Simulation summary

Ta substituting for Ca in Ca2Pd2Si in Fdd2 (1 in 12) was studied in SevenNet-0 (machine-learned potential), where its substitution energy equals 2.39 eV.